[HSE06-D3(BJ)//r2SCAN+rVV10 with a ωB97M-V cluster correction] H-terminated Si(001)-(2×1) except at the reaction site, reaction SiH2Cl2(g) → SiH2Cl* + Cl* (dissociative adsorption; SiH2Cl goes to the Si atom and Cl to the Sb atom) at the two atoms of one dimer (bare Si and bare Sb), 2.36 nm² simulation cell (remark: r2SCAN+rVV10 missed its lab check on barriers; other bonds change too; the surface rearranged as it relaxed): activation energy from the start of the reaction path = 1.33 eV, E_TS − E(separated reactants) = 0.89 eV, barrier for the reverse reaction = 0.91 eV, overall energy barrier (largest rise from any state to a later one) = 1.33 eV
[PBEsol] vacancy left by removing one Lu atom from the Lu-terminated (010) surface of CrB-type LuSi, unreconstructed surface, lowest-energy termination (remark: not checked against measurements; uses lower magnetic states in which it wasn't relaxed; this ideal face wouldn't be stable in equilibrium): effective formation energy for the stoichiometric composition of the bulk at 300 °C, relative to that bulk = 0.56 eV
[r2SCAN-D4//ωB97X-D3(BJ)] CF₂CCl⁺ + F + 2e⁻ channel in electron ionization of gaseous C₂F₃Cl, parent molecule: chlorotrifluoroethylene (remark: a ground state's spin is unsure): thermochemical threshold E_th(0 K) = 14.38 eV
[transition-state theory on r2SCAN+rVV10] amorphous Si3N4 with 4.3 NH2 and 4.3 NH per nm², reaction Ru(tmm)(CO)3 → Ru(tmm)(CO)2* + CO (Ru(tmm)(CO)3 = tricarbonyl(trimethylenemethane)ruthenium) at a full inhibitor layer of acetic acid (bound by AcOH + NH2* → C2H3O2* + NH3; 4.3 per nm²), 1.16 nm² cell, gas at 10 Pa (remark: not checked against measurements; a spectator ligand has slipped on or left its metal; from a constrained structure, not a true saddle; its edge-sharing tetrahedra may be unusually reactive; one patch of a glass that a learned potential made; the constraint may raise the top; the slab has a lower form; the true top may be higher; with estimated vibrations): log10(net TOF / s⁻¹) at 150 °C, without competing reactions = -21.1, log10(net TOF / s⁻¹) at 250 °C, without competing reactions = -17.1, log10(net TOF / s⁻¹) at 350 °C, without competing reactions = -14.4
[HSE06 on r2SCAN geometries] a-InGaZnO (In:Ga:Zn = 3:1:2), H atom (neighbours Zn at 1.63 Å (which has 3 O), In at 2.10 Å (5 O); nearest O at 2.54 and 2.57 Å) at interstitial H (charge -1; as H on metal; nearest metals Zn at 1.6 Å, In at 2.1 Å, Zn at 2.6 Å, Zn at 2.7 Å and Zn at 3.1 Å) (remark: such values missed their lab check, which had only other elements; a learned potential made the glass; usually not the lowest form at this charge): C_Q (e²qQ/h) of ²H = 0.058 MHz, asymmetry parameter of the nuclear quadrupole interaction = 0.27
[LAK on r2SCAN geometries] amorphous In-Zn-O with In:Zn = 1:1, Zn atom (neighbours O at 1.87, 1.90, 2.11 and 2.37 Å; nearest metal In at 3.15 Å; 1.92 Å from the defect) at an O vacancy (charge +1; the missing O was bonded to 1 In and 3 Zn; nearest metals In at 1.8 Å, Zn at 1.9 Å, Zn at 2.2 Å, Zn at 2.6 Å and Zn at 3.3 Å) (remark: a learned potential made the glass; it may ionize in a larger cell; this form is never the stable one in HSE06): local s spin magnetization inside the PAW sphere = 0.002 electrons, p component of the local spin magnetization in the PAW sphere = 0.010 electrons, d-orbital spin population in the atom's PAW sphere = 0.013 electrons
[PBEsol ΔSCF on HSE06 geometries] HfO₂/SiO₂ gate stack on Si(001), added Cl atom (bonded to 1 Si at 2.08 Å; 0.4 Å into the amorphous SiO2 from the Si/SiO2 interface at the channel's upper face) at a Si dangling bond (backed by two Si and one O) with added Cl (charge 0; 0.2 Å into the Si from the Si/SiO2 interface at the channel's upper face) in a stack (remark: atoms' shifts narrowly missed their lab check; one small model of the interface): E_B(Cl 2p3/2) relative to the Si VBM, calibrated with one experimental line = 198.87 eV
[r2SCAN] Co substituting for Al at the Σ3 (112)[11̄0] symmetric tilt grain boundary in RuAl with the CsCl structure, solute at the Al site with the most free volume, 1 atom per 0.87 nm² (remark: not checked against measurements; the host has moments that may be an artifact): segregation energy relative to a substitutional site in bulk RuAl (negative = favorable segregation) = -0.18 eV
[r2SCAN ΔSCF on r2SCAN+rVV10 geometries] a-HfO₂ (6.7 OH/nm²), surface Hf atom (bonded to 6 O, and to N of the adsorbate; 1.4 Å below the adsorbate-free surface's top heavy atom) beside intact adsorbed ZrCp(NMe2)3, 0.84 nm⁻² coverage (remark: its lab check passed, but had no case like this; one small patch, and a learned potential made the glass; its calibration, in a metal, may not carry over; a bond of the surface opens; less sure for a transition metal in a compound): Hf 4f7/2 XPS binding energy referred to the vacuum level of the surface before adsorption and calibrated to a single measured peak = 21.09 eV
[r2SCAN+rVV10] MeNH2 adsorbed on bare cubic TaN(100), distorted, coverage 0.65 per nm², intact (remark: the thin slab distorts; the surface is metastable, as it has a lower form): shortest bond length between an N atom of the adsorbate and an Ta atom of the surface = 2.29 Å, largest-magnitude change in C-N bond length on adsorption (signed) = 0.015 Å, largest-magnitude change in C-H bond length on adsorption (signed) = -0.007 Å, largest-magnitude change in N-H bond length on adsorption (signed) = 0.007 Å
[r2SCAN-D4//ωB97X-D3(BJ)] gas-phase conversion of In(CH₃)₃ to In(HCOO)(CH₃)₂ via protonolysis by HCOOH with release of CH₄ (remark: the same calculation in ωB97M-V missed its lab check on activation energies): enthalpy barrier at 298 K with respect to the free reactants on the singlet potential energy surface = -48.6 kJ/mol
[rev-vdW-DF2] Al(C₂H₅) adsorbed on NiAl(110) exposing both Al and Ni atoms: adsorbate net charge from Bader charge analysis = 0.84 e, ΔΦ_ads at an area of 0.94 nm² per adsorbate = -0.42 eV, largest harmonic frequency of the adsorbed species = 2992 cm-1